DFT results

MgSnO2 (No. 99); vdW-DF-cx (remark: doubtful: it includes the strain energy of another functional's geometry); formation energy -1.83 eV atom⁻¹